FePS3 (C2/m) | rVV10 | average of the 6 shortest interatomic distances from the Fe site 2.535 Å
MgZnFe2F10 (C2) | r2SCAN (remark: not the ground state) | average of the 6 shortest interatomic distances from the Fe site 1.933 Å
LiFeAs2O7 (C2) | PBEsol | average of the 6 shortest interatomic distances from the Fe site 1.999 Å
PdFeTe2Se2 (P2/m) | PBEsol | average of the 6 shortest interatomic distances from the Fe site 2.422 Å